Simulation summary

clean Co(0001), reaction [C2H5O]* + MoO2Cl2 → Cl* + [C2H5O]MoO2Cl* at a full inhibitor layer of ethanol (bound by EtOH → C2H5O* + ½ H2; 5.4 per nm²), less one molecule per cell,, 1.47 nm² cell, gas at 10 Pa / transition-state theory on optB88-vdW//r2SCAN+rVV10 (remark: not checked against measurements; a lower path may exist; from a constrained structure, not a true saddle; the reference layer relaxed to a lower form; the top may be a constrained point on the way into the layer; with estimated vibrations) / log10 of net reaction events per site per second at 250 °C, disregarding competing reactions: -2.4 / log10 of net reaction events per site per second at 400 °C, disregarding competing reactions: 1.1 / log10 of net reaction events per site per second at 550 °C, disregarding competing reactions: 1.5
amorphous SiO₂ with 4.1×10¹⁴ OH/cm², reaction C4H10O3P* + H* → BuPO3H2 at a full inhibitor layer of butylphosphonic acid (bound by BuPO3H2 + OH* → PC4H10O3* + H2O; 3.4 per nm²), 1.45 nm² cell / transition-state theory on HSE06-D3(BJ)//r2SCAN+rVV10 (remark: r2SCAN+rVV10 missed its lab check on layers' densities and losses; one patch of a glass that a learned potential made; other bonds change too; the loss may only thin the layer; the slab has a lower form) / log10 of net reaction events per site per second at 150 °C, disregarding competing reactions: -23.2 / log10 of net reaction events per site per second at 250 °C, disregarding competing reactions: -14.7 / log10 of net reaction events per site per second at 350 °C, disregarding competing reactions: -9.0 / log10 of net reaction events per site per second at 450 °C, disregarding competing reactions: -4.9
amorphous HfO₂ with 6.7×10¹⁴ OH/cm², reaction Hf(NMe2)4 → HfC8H24N4(H)* (in which the surface's O-H bond parts, with what it took from the surface in brackets; Hf(NMe2)4 = tetrakis(dimethylamido)hafnium) at a full inhibitor layer of hexamethyldisilazane (bound by SiMe3(NHSiMe3) + H* → SiC3H9* + SiC3H11N; 2.5 per nm²), 1.19 nm² cell, gas at 10 Pa / transition-state theory on HSE06-D3(BJ)//r2SCAN+rVV10 (remark: not checked against measurements; a product has no bond to the surface, and might desorb; one patch of a glass that a learned potential made; the product can fall back, so it assumes a further step that takes 1 s; with estimated vibrations) / log10 of net reaction events per site per second at 150 °C, disregarding competing reactions: -13.9 / log10 of net reaction events per site per second at 250 °C, disregarding competing reactions: -15.2 / log10 of net reaction events per site per second at 350 °C, disregarding competing reactions: -16.1
Cu₂O(100) with 5.6 bridging OH per 100 Å² (model for the native oxide on copper), reaction Ru(EtCp)2 → C14H17Ru* + H* (by C-H scission, and then H2O leaves to the gas; Ru(EtCp)2 = bis(ethylcyclopentadienyl)ruthenium) at a full inhibitor layer of acetylacetone (enol) (bound by Hacac + OH* → C5H7O2* + H2O; 2.8 per nm²), 1.43 nm² cell, gas at 10 Pa / transition-state theory on rev-vdW-DF2//r2SCAN+rVV10 (remark: not checked against measurements; the product can fall back, so it assumes a further step that takes 1 s; with estimated vibrations) / log10 of net reaction events per site per second at 150 °C, disregarding competing reactions: -34.6 / log10 of net reaction events per site per second at 250 °C, disregarding competing reactions: -27.7 / log10 of net reaction events per site per second at 350 °C, disregarding competing reactions: -22.8
bare Cu(111), reaction FC6H4NH2 → C6H5FN* + H* (by C-H scission), 0.88 nm² cell, gas at 10 Pa / transition-state theory on optB88-vdW//r2SCAN+rVV10 (remark: r2SCAN+rVV10 missed its lab check on sticking probabilities; assumes that the H is carried off) / log10 of net reaction events per site per second at 150 °C, disregarding competing reactions: -6.7 / log10 of net reaction events per site per second at 250 °C, disregarding competing reactions: -5.6 / log10 of net reaction events per site per second at 350 °C, disregarding competing reactions: -4.7 / log10 of net reaction events per site per second at 450 °C, disregarding competing reactions: -4.1
amorphous Si₃N₄ with surface densities of 4.3 NH₂ and 4.3 NH per nm², reaction [C11H19O2]* + Hf(NMe2)4 → NMe2* + [C11H19O2]Hf(NMe2)3 (Hf(NMe2)4 = tetrakis(dimethylamido)hafnium) at a full inhibitor layer of 2,2,6,6-tetramethyl-3,5-heptanedione (enol) (bound by Hthd + NH2* → C11H19O2* + NH3; 1.7 per nm²), less one molecule per cell,, 1.16 nm² cell, gas at 10 Pa / transition-state theory on rev-vdW-DF2//r2SCAN+rVV10 (remark: not checked against measurements; from a constrained structure, not a true saddle; its edge-sharing tetrahedra may be unusually reactive; one patch of a glass that a learned potential made; other bonds change too; the final products' energy is unknown; the reference layer relaxed to a lower form; the slab has a lower form; with estimated vibrations) / log10 of net reaction events per site per second at 150 °C, disregarding competing reactions: -57.3 / log10 of net reaction events per site per second at 250 °C, disregarding competing reactions: -47.9 / log10 of net reaction events per site per second at 350 °C, disregarding competing reactions: -41.4
bare TiN(100) slab, reaction Ru(tmm)(CO)3 → Ru(tmm)(CO)2* + CO* (Ru(tmm)(CO)3 = tricarbonyl(trimethylenemethane)ruthenium) at a full inhibitor layer of ethanethiol (bound by EtSH → C2H5S* + ½ H2; 5.0 per nm²), 1.78 nm² cell, gas at 10 Pa / transition-state theory on rev-vdW-DF2//r2SCAN+rVV10 (remark: not checked against measurements; a higher saddle may lie on the way; from a constrained structure, not a true saddle; its electronic state is in doubt; the product can fall back, so it assumes a further step that takes 1 s; with estimated vibrations) / log10 of net reaction events per site per second at 150 °C, disregarding competing reactions: -28.1 / log10 of net reaction events per site per second at 250 °C, disregarding competing reactions: -25.3 / log10 of net reaction events per site per second at 350 °C, disregarding competing reactions: -23.4
OH-terminated wz-CoO(0001), 5.7 bridge-bonded OH per nm², a model for cobalt's native oxide, reaction [C2H3O2]* + MoO2Cl2 → Cl* + [C2H3O2]MoO2Cl* at a full inhibitor layer of acetic acid (bound by AcOH + OH* → C2H3O2* + H2O; 5.7 per nm²), less one molecule per cell,, 1.40 nm² cell, gas at 10 Pa / transition-state theory on optB88-vdW//r2SCAN+rVV10 (remark: not checked against measurements; from a constrained structure, not a true saddle; the product can fall back, so it assumes a further step that takes 1 s; this method nearly closes the oxide's gap; with estimated vibrations) / log10 of net reaction events per site per second at 250 °C, disregarding competing reactions: -10.8 / log10 of net reaction events per site per second at 400 °C, disregarding competing reactions: -8.5 / log10 of net reaction events per site per second at 550 °C, disregarding competing reactions: -8.6
bare C54-TiSi2(001), reaction [C2H6N]* + HfCl4 → Cl* + [C2H6N]HfCl3 at a full inhibitor layer of (dimethylamino)trimethylsilane (bound by SiMe3(NMe2) → SiC3H9* + C2H6N*; 1.3 per nm²), 1.57 nm² cell, gas at 10 Pa / transition-state theory on r2SCAN+rVV10 (remark: not checked against measurements; from a constrained structure, not a true saddle; the slab has a lower form; the top may be a constrained point on the way into the layer; with estimated vibrations) / log10 of net reaction events per site per second at 150 °C, disregarding competing reactions: -0.8 / log10 of net reaction events per site per second at 250 °C, disregarding competing reactions: 3.0 / log10 of net reaction events per site per second at 350 °C, disregarding competing reactions: 3.6
clean Mo(110), reaction BuNH2 → C4H10N* + H* (by N-H scission; BuNH2 = butylamine), 1.12 nm² cell, gas at 10 Pa / transition-state theory on rev-vdW-DF2//r2SCAN+rVV10 (remark: this method missed its lab check on sticking probabilities; assumes that the H is carried off; with estimated vibrations) / log10 of net reaction events per site per second at 150 °C, disregarding competing reactions: 4.5 / log10 of net reaction events per site per second at 250 °C, disregarding competing reactions: 4.4 / log10 of net reaction events per site per second at 350 °C, disregarding competing reactions: 4.4 / log10 of net reaction events per site per second at 450 °C, disregarding competing reactions: 4.3
amorphous Al2O3 with 7.2 OH per nm², reaction C4H11OSi* + H* → C4H12OSi at a full inhibitor layer of butylsilane (bound by SiH3(nBu) + H* → SiC4H11* + H2; 2.7 per nm²), 1.11 nm² cell / transition-state theory on r2SCAN+rVV10 (remark: this method missed its lab check on layers' densities and losses; one patch of a glass that a learned potential made; the loss may only thin the layer; the reference surface relaxed to a lower form; the slab has a lower form) / log10 of net reaction events per site per second at 150 °C, disregarding competing reactions: -0.1 / log10 of net reaction events per site per second at 250 °C, disregarding competing reactions: 3.6 / log10 of net reaction events per site per second at 350 °C, disregarding competing reactions: 6.1 / log10 of net reaction events per site per second at 450 °C, disregarding competing reactions: 7.9
clean Ru(0001), reaction [C6H5N]H* + Ru(EtCp)(dmpd) → [C6H5N]Ru(EtCp)* + Hdmpd (Ru(EtCp)(dmpd) = (2,4-dimethylpentadienyl)(ethylcyclopentadienyl)ruthenium) at a full inhibitor layer of aniline (bound by aniline → C6H6N* + ½ H2; 1.9 per nm²), 1.57 nm² cell, gas at 10 Pa / transition-state theory on rev-vdW-DF2//r2SCAN+rVV10 (remark: not checked against measurements; with estimated vibrations) / log10 of net reaction events per site per second at 150 °C, disregarding competing reactions: -13.1 / log10 of net reaction events per site per second at 250 °C, disregarding competing reactions: -10.8 / log10 of net reaction events per site per second at 350 °C, disregarding competing reactions: -9.2